Calculated properties

According to r2SCAN+rVV10 with HSE06 band edges, Ba substituting for Cs in CsErCdTe3 (space group Cmcm) has a full width at half maximum of the emission band at 300 K for hole capture at charge -1 of 0.44 eV.
According to r2SCAN with HSE06 band edges, S on In's site in AgInS2 (space group Pna21) (remark: further charges may be stable) has a number of unpaired electrons in the +1 charge state of 0.00, a number of unpaired electrons in the 0 charge state of 1 and a number of unpaired electrons in the -1 charge state of 0.00.